With DFT (PBEsol), we obtain for tetragonal MgAg$_2$SnSe$_4$ (P-42m, tetragonal) (+3% [001] uniaxial strain, lateral dimensions fixed) a lowest optical phonon frequency at Γ (imaginary shown as negative) of 12.40 cm⁻¹. Calculations on tetragonal hafnium disulphide (I4/m, tetragonal) with DFT (PBEsol) yield a lowest optical phonon frequency at Γ (imaginary shown as negative) of 48.35 cm⁻¹, a direction-averaged lattice contribution to the thermal conductivity at 300 K of 3.591 W m⁻¹ K⁻¹, a lattice thermal conductivity κ$_L$ along c at 300 K of 6.447 W m⁻¹ K⁻¹ and an isotopically pure lattice thermal conductivity κ$_{pure}$ at 300 K, averaged over x, y and z of 3.603 W m⁻¹ K⁻¹.